SiO2(101) (α-cristobalite, 4.9 single silanols/nm²), band of the rock of CH3 bonded to Si (the highest in wavenumber of 3 such; 3 modes per cell) at the reacting site after the step Hf-O-H* + SiMe3(NMe2) → Hf-O-SiMe3* + HNMe2 (earlier: HfCl4 binds at O-H and loses Cl as HCl, then H2O replaces the grafted group's Cl with OH, releasing HCl (three times)), cell area 1.6 nm²; PBEsol (remark: not checked against measurements; another conformer than in r2SCAN+rVV10; a dipole slope is far from the other methods'; the product may have lower forms; rough, from few k-points); infrared intensity (per cell, summed over both in-plane directions) 360 km/mol
β-Si3N4(0001) with 6.0 NH2 and 6.0 NH per nm², band of the umbrella of CH3 bonded to C (mixed with the wag of CH2 bonded to C and N; 2 modes per cell) at the reacting site before the step N-Hf(NH2)(NEtMe)2* + NH3 → N-Hf(NH2)2(NEtMe)* + HNEtMe (earlier: Hf(NEtMe)4 binds at N-H and loses NEtMe as HNEtMe, then NH3 replaces the grafted group's NEtMe with NH2, releasing HNEtMe), 1.5 nm² cell; r2SCAN+rVV10 (remark: not checked against measurements); infrared intensity (per cell, field normal to the surface) 0.4 km/mol
Si(001)-(2×1) slab with the remaining surface sites passivated by hydrogen, band of the wag of NH2 bonded to Ge (mixed with the Ge-N stretch of NH2 bonded to Ge; one mode per cell) at the reacting site after the step NH3(g) → NH2* + H* (at the two atoms of one dimer (bare Ge and bare Ge)), cell area 2.4 nm²; r2SCAN+rVV10 (remark: not checked against measurements; the product may have lower forms); infrared intensity (per cell, field normal to the surface) 62 km/mol
amorphous HfO2 surface model (OH coverage = 6.7 nm⁻²), band of the O-H stretch of hydrogen-bonded OH bonded to two Hf (the lower in wavenumber of 2 such; one mode per cell) at the reacting site after the step O-HfCl3* + H2O → O-HfCl2(OH)* + HCl (earlier: HfCl4 binds at O-H and loses Cl as HCl), cell area 1.2 nm²; rev-vdW-DF2 (remark: not checked against measurements; one small patch, and a learned potential made the glass; the product may have lower forms); infrared intensity (per cell, field normal to the surface) 260 km/mol